Computed values

Na2 S1 Sn1 Te2 in P3m1, trigonal, at the lattice parameters of Ag2SnSTe2; r2SCAN (remark: without LO-TO splitting); highest optical phonon frequency at Γ 246 cm^-1
BaLaZn2Si2 in P-3m1, -2% biaxial strain in the (0001) plane; PBEsol (remark: without LO-TO splitting); highest optical phonon frequency at Γ 332 cm^-1
MgAg2GeSSe3 in Cm; MACE-MPA-0 (machine-learned potential) (remark: without LO-TO splitting); highest optical phonon frequency at Γ 311 cm^-1
In1 S3 Sb1 in Cmc21, orthorhombic, at the lattice parameters of InSbSe3; r2SCAN+D3(BJ) (remark: without LO-TO splitting); highest optical phonon frequency at Γ 287 cm^-1